{"formula": "Ti2BP", "sg": "P63/mmc, #194", "xc": "r2SCAN", "crystallographic density D_x [g/cc]": 4.239, "mean NN distance [Å]": 2.330, "lattice parameter along the a axis [Å]": 3.282, "lattice parameter c [Å]": 11.55, "⟨d_NN⟩ (Ti site, 6-fold coordination) [Å]": 2.387}